[GGA-PBEsol] Ta2Nb5 [I4/mmm]: volume = 17.6 Å³/atom